transition-state theory on r2SCAN-D4//PBE0-D3(BJ) predicts that the gas-phase reaction AlHMe2 → AlMe + CH4 (remark: not checked against measurements) has a log10(k∞/s⁻¹) at 200 °C of -18.7, a log10(k∞/s⁻¹) at 300 °C of -13.1 and a log10(k∞/s⁻¹) at 400 °C of -9.1.
HSE06 hybrid DFT predicts that the tetragonal polymorph of HfO2 (P42/nmc) with silicon replacing 12.5% of the host cations (stress-free, one quasi-random Hf28Si4O64 cell) (remark: not checked against measurements; the tetragonal cell is distorted, and is tetragonal only on average) has a computed energy band gap (counting any defect levels) of 5.72 eV.
PBEsol on HSE06 geometries predicts that an Al substitutional on Si adjacent to a vacant N site in β-Si3N4 (charge +1, spin 1/2, on the N site with 3 Si at a mean 1.73 Å, about Cs symmetry) (remark: this charge is never the stable one) has a total aluminum spin population of 0.09 electrons, a total nitrogen spin population of 0.38 electrons and a total silicon spin population of 0.53 electrons.
ωB97M-V//ωB97X-D3(BJ) predicts that the pre-reaction complex of the gas-phase insertion Al(CH3)2Cl + SiF2 → Al(SiClF2)(CH3)2 (singlet) (remark: not checked against measurements) has a H − H(separated reactants) at 298 K of -78.3 kJ mol⁻¹.
DD-RSH-CAM predicts that a Pb substitutional on C in 3C-SiC (No. 216) has an upper limit of the stable charge-state range of 3 e and a q_min (lowest stable charge state) of 0.00 e.
ωB97M-V//ωB97X-D3(BJ) gives the gas-phase dissociative electron attachment e⁻ + ZnF(acac) → Zn(acac)⁻ + F (acac: acetylacetonato) (remark: not checked against measurements) a thermochemical threshold at 0 K of 3.94 eV.
HSE06 on r2SCAN geometries gives an In atom (bonded to 5 O; 3.11 Å from the defect) at interstitial H (charge -1; as H on metal; nearest metals In at 1.8 Å, In at 2.6 Å, In at 2.7 Å, In at 3.0 Å and In at 3.1 Å) in amorphous In-Zn oxide (In:Zn = 5:1) (remark: such values missed their lab check, which had only other elements; a learned potential made the glass; usually not the lowest form at this charge) a ¹¹⁵In quadrupolar coupling constant C_Q of -283 MHz.
ωB97X-D3(BJ) gives gaseous Ta(vinyl)Cl4 (name: tetrachloro(vinyl)tantalum) a zero point energy (ZPE) of 1.297 eV.